Simulation summary

* hydroxylated monoclinic ZrO2(-111), with 4.5 bridging OH per nm², surface Zr atom (bonded to 6 O, and to N of the adsorbate; 1.8 Å below the adsorbate-free surface's top heavy atom) beside intact adsorbed aniline, coverage 0.75 per nm²: PBEsol ΔSCF on r2SCAN+rVV10 geometries (remark: its lab check passed, but had no case like this; its calibration, in a metal, may not carry over; a bond of the surface opens; less sure for a transition metal in a compound) core-level Zr 3d5/2 binding energy (from the vacuum level of the adsorbate-free surface, calibrated to one measured line) 185.75 eV